Task: estimate the r2SCAN with HSE06 band edges result for a S-site vacancy in Cd$_2$MgS$_3$ (Imm2) (4d (0, 0.16, 0.24), growth limit minimizing the defect's ΔH$_f$).
Answer: defect formation enthalpy with the Fermi energy at midgap 1.47 eV

Task: estimate the r2SCAN+rVV10 result for Sn$_5$Te$_6$(01$\bar{1}$2) surface (R$\bar{3}$m) (outermost layer half a plane of Sn, subsurface Sn, Te, Te, Te, Sn, Sn and Te).
Answer: Sn surface-atom displacement along the outward normal, referenced to the slab center -0.23 Å

Q: What does r2SCAN+rVV10 give for the (1-10) surface of C20H26O16Zn2 (P-1) (ending in CH2O (out of CH3O2) over C2H2, from the bulk band edges)?
A: The ionization potential (IP) is 6.13 eV.

Q: What does r2SCAN with HSE06 band edges give for a Sc-site vacancy in calcite-type ScBO$_3$ (R$\bar{3}$c)?
A: The (-2/-3) charge transition level above the VBM is 2.27 eV and the (-2/-3) charge transition level below the CBM is 4.03 eV.